{"formula": "NiAs-type nickel(II) sulfide", "xc": "DFT-r2SCAN", "room-temperature resistivity [μΩ-cm]": 42.2}